Computed values

| crystal | space group | method | result |
|---|---|---|---|
| Li<sub>4</sub>Sr<sub>2</sub>SbTe<sub>2</sub>Br | P3m1, trigonal | r²SCAN+rVV10 | density 3.85 g/cc; decomposition energy (negative if stable) 121 meV atom⁻¹; energy of cohesion 3.30 eV atom⁻¹ |
| B8 AlAs | - | r2SCAN | lowest energy change on exchanging the positions of two dissimilar atoms 2.95 eV |
| RbLiBa2Th4CO3F12 | C2/m | HSE06 | calculated E<sub>g</sub> 2.96 eV |
| SrPtF<sub>6</sub> | R-3, rhombohedral | r²SCAN0 | calculated E<sub>g</sub>^dir 6.35 eV; density 5.13 g/cc; decomposition energy (negative if stable) 28 meV atom⁻¹ |